DFT results

a-Sn18.7In13.4Zn5.2O62.7 was studied in r²SCAN (remark: a learned potential made the glass), where its ε(0) equals 15.8.

Within r2SCAN+rVV10, a-Sb2Se3 (remark: a learned potential made the glass) is found to have a mass density ρm of 5.209 g/cm3, an elastic modulus of 18.2 GPa, a mean coordination number of 2.54 and a formation energy E_f of -0.195 eV/atom.

Within r2SCAN with HSE06's shift, a-AsSe (atomic ratio As:Se = 39:61) (remark: a learned potential made the glass) is found to have a real part of the refractive index at 1550 nm of 2.895.

a-Mg20Si9.6Al5.2Ta5.2O60 was studied in HSE (remark: a learned potential made the glass), where its calculated band gap including tail states equals 5.19 eV.